According to rVV10, a Cr atom occupying a Re lattice site (next to 3 Re, 1 S, 3 Se and 2 Te) in ordered ReS0.5SeTe0.5 (P-1, no. 2) (on 1 of 12 sublattice sites) has a calculated ε(lowest unoccupied) − ε(highest occupied) of 0.176 eV.
At the PBEsol level, a N atom occupying an O lattice site in Ba2TiSnO6 (Fm-3m, no. 225) (on 1 of 24 sublattice sites) (remark: doubtful: the run may have ended in a false, metastable or unconverged electronic or spin state) shows a calculated ε(lowest unoccupied) − ε(highest occupied) of 0.000 eV.
According to HSE06+D3(BJ), Pb substituting for In (site 2 of 7) in In7GaSe6S2 (P3m1) (1 in 21) has a calculated ε(lowest unoccupied) − ε(highest occupied) of 0.389 eV, a total spin moment per cell of 1 μ_B and a highest spin magnetic moment among all atomic sites of 0.124 μ_B.
According to HSE06, a Sb atom occupying a Te lattice site (site 5 of 5) in ordered ZnSe0.375Te0.625 (P3m1, no. 156) (on 1 of 15 sublattice sites) has a calculated ε(lowest unoccupied) − ε(highest occupied) of 0.000 eV.
At the LDA level, a Ga atom occupying a Ge lattice site in Cu2CdGeSe2Te2 (C2, no. 5) (on 1 of 4 sublattice sites) shows a calculated ε(lowest unoccupied) − ε(highest occupied) of 0.000 eV.
According to HSE06+D3(BJ), P substituting for Se (site 2 of 5) in Sn4S3Se5 (P3m1) (1 in 15) has a calculated ε(lowest unoccupied) − ε(highest occupied) of 0.558 eV, a total spin moment per cell of 1 μ_B and a highest spin magnetic moment among all atomic sites of 0.289 μ_B.
According to PBEsol, Ga substituting for Si in BaSi2 (P4332) (1 in 16) has a calculated ε(lowest unoccupied) − ε(highest occupied) of 0.000 eV.
At the HSE03 level, a S atom occupying a Se lattice site (site 1 of 3) in a sheet of ordered WSe1.5Te0.5 (5.56% S doping) (remark: doubtful: the result may owe much to the strain of another method's geometry) shows a calculated ε(lowest unoccupied) − ε(highest occupied) of 0.279 eV.
At the HSE06 level, Cu2CdSnSSe3 (Cm, no. 8) shows a calculated ε(lowest unoccupied) − ε(highest occupied) of 0.819 eV.
At the DD-RSH-CAM level, a neutral Cs-site vacancy in Cs3PS3 (R3m, no. 160) (supercell of 28 atoms) shows a calculated ε(lowest unoccupied) − ε(highest occupied) of 2.354 eV, a total spin moment per cell of 1 μ_B and a highest spin magnetic moment among all atomic sites of 0.222 μ_B.
According to LDA, a Ge atom occupying a P lattice site in KNbP2O8 (C2/c, no. 15) (on 1 of 8 sublattice sites) has a calculated ε(lowest unoccupied) − ε(highest occupied) of 0.525 eV.
According to DSH, As substituting for O (site 1 of 4) in CdZn3O4 (P21) (1 in 16) has a calculated ε(lowest unoccupied) − ε(highest occupied) of 1.433 eV, a total spin moment per cell of 1 μ_B and a highest spin magnetic moment among all atomic sites of 0.337 μ_B.
At the HSE06 level, a neutral Zn-site vacancy (site 1 of 4) in ordered Mg0.375Cd0.125Zn0.5O (P3m1, no. 156) (supercell of 48 atoms) (remark: doubtful: the step to a band edge, which was taken from another method's bands, may not hold here) shows a calculated ε(lowest unoccupied) − ε(highest occupied) of 0.000 eV.
At the r²SCAN level, a neutral Si-site vacancy in PtSiSb (Pbca, no. 61) (supercell of 24 atoms) shows a calculated ε(lowest unoccupied) − ε(highest occupied) of 0.000 eV.
According to HSE06, a Bi atom occupying a Pt lattice site in half-Heusler TiPtGe (25% Bi doping) (remark: doubtful: the moment doesn't fit the electron count, so bands are partly filled on this k-mesh) has a calculated ε(lowest unoccupied) − ε(highest occupied) of 0.000 eV, a total spin moment per cell of 3.748 μ_B and a highest spin magnetic moment among all atomic sites of 0.726 μ_B.
According to LDA, In substituting for Zn (site 2 of 2) in ZnAs2 (P21/c) (1 in 16) has a calculated ε(lowest unoccupied) − ε(highest occupied) of 0.000 eV.